Computed values

[r2SCAN] hexagonal NaGeSb (#186), Sn_Sb center, substitution level 1/8 (remark: doubtful): substitutional energy = 0.54 eV